crystal & symmetry & theory & formation energy per atom [eV atom⁻¹] \\
\hline
Ir$_3$CoLaB$_4$ & P2, #3 & DFT (r2SCAN) & -0.6 \\
Al(CO$_3$)(OH) & Cc, #9 & hybrid DFT (HSE06) & -1.9 \\
CoWSi & Pnma, #62 & r²SCAN+rVV10 & -0.3 \\
ULiI$_6$ & C2, #5 & r²SCAN+rVV10 & -1.0 \\